BEEF-vdW on rev-vdW-DF2 geometries predicts that an ordered monolayer of the sulfonic acid C12H26O3S (R-SO3H → RSO3* + H*, R = dodecyl, H* on a surface anion) on bare rutile TiO2(110) (remark: this kind of calculation missed its lab check; sensitive to the slab's thickness; at one density or more, not every molecule is bonded to the surface; at one density or more, protons moved, so the layer isn't quite the equation's product) has a packing density with the lowest energy per molecule (out of 2.61, 3.49 and 5.23) of 2.61 molecules/nm². HSE06-D3(BJ)//r2SCAN+rVV10 gives the reaction O-H* + Hf(NMe2)4 → O-Hf(NMe2)3* + HNMe2 (first ligand exchange) on GaAs(110), with one OH on each top Ga and one H on each top As (1.35 nm² cell) (remark: r2SCAN+rVV10 missed its lab check on barriers; a barrierless path may exist; a lower path may exist; a more strongly bound state lies off this path) an activation barrier (from the adsorbed state) of 0.04 eV. rev-vdW-DF2 gives the band of the Hf-O stretch of O bonded to Hf and Mo (mixed with the skeletal bend at Mo bonded to five O; the lower in wavenumber of 2 such; 3 modes per cell) at the reacting site after the step O-MoO2Cl* + H2O → O-MoO2(OH)* + HCl (earlier: MoO2Cl2 binds at O-H and loses Cl as HCl) on HfO2(-111) (monoclinic, hydroxylated, terminal OH 2.3/nm², bridging OH 2.3/nm²) (A_cell = 1.3 nm²) (remark: the product may have lower forms) a mean length of the stretching bonds of 2.232 Å. optB86b-vdW on r2SCAN geometries gives Cd_{Ti} in hexagonal TiB2 (P6/mmm) (Δμi ≤ 0 and vacancy E_f ≥ 0 as the only bounds on the rich limits, no limits from other compounds) (remark: not checked against measurements; may not be converged with the cell's size) a solution energy (Ti-rich, Cd from bulk Cd) of 6.78 eV and a solution energy (B-rich, Cd from bulk Cd) of 3.49 eV. HSE06 gives the (Y_{Al} + C_{O}) complex in α-Al2O3 (R-3c) (charge 0, spin 1, about C1 symmetry, nucleus: Al with 5 O at 1.86 to 1.99 Å and 1 C at 1.96 Å, 1.96 Å from the atom with the most spin) a quadrupole coupling eQVzz/h of ²⁷Al of -8.74 MHz, a field-gradient asymmetry η of 0.22, a net spin on the atom (in its Voronoi cell) of 0.046 electrons, a net s spin on the atom (in its PAW sphere) of 0.005 electrons, a net p spin on the atom (in its PAW sphere) of 0.013 electrons and a net d spin on the atom (in its PAW sphere) of 0.012 electrons. G0W0@ωB97X-D3(BJ)//ωB97X-D3(BJ) predicts that gaseous SiH2(NH2) (name: amidodihydridosilicon) (remark: not checked against measurements) has a binding energy of occupied level 1 (counted from the highest, with levels of like energy grouped) of 7.8 eV, a binding energy of occupied level 2 (counted from the highest, with levels of like energy grouped) of 10.7 eV, a binding energy of occupied level 3 (counted from the highest, with levels of like energy grouped) of 11.6 eV, a binding energy of occupied level 4 (counted from the highest, with levels of like energy grouped) of 12.3 eV, a binding energy of occupied level 5 (counted from the highest, with levels of like energy grouped) of 12.6 eV and a binding energy of occupied level 6 (counted from the highest, with levels of like energy grouped) of 13.8 eV. rev-vdW-DF2 gives the reaction TaF5* + Al* → TaF4* + AlF* on Al-terminated Al3Ta(110) precovered with 17.2 Al per nm² (1.4 nm² cell) (remark: this method missed its lab check on clean surfaces' barriers; the barrier may be too low, as DFT didn't follow the whole path; a lower minimum lies just before the saddle; DFT didn't follow the whole path) an activation barrier from the separately adsorbed reactants of 0.34 eV. DD-PBE0 on HSE06 geometries predicts that the (Va_{O} + B_{Si}) complex in zircon-type HfSiO4 (Q = +2, S = 1/2, point group ~Cs) has a net spin on all the B atoms of -0.02 electrons, a net spin on all the Hf atoms of -0.01 electrons, a net spin on all the O atoms of 1.03 electrons and a net spin on all the Si atoms of 0.00 electrons.